Computed values

bare InN(10-10) surface, reaction N2H4(g) → N2H3* + H* (dissociative adsorption; N2H3 goes to the In atom and H to the N atom) at two top atoms that face each other across a trough (bare In and bare N), 1.61 nm² cell by r2SCAN+rVV10 → d(N–In) at the TS (bond formed) 2.29 Å, d(H–N) at the TS (bond formed) 1.37 Å, transition-state interatomic distance of the N–H bond broken in the reaction 1.27 Å, lower limit of the transition-state imaginary frequency 1141 1/cm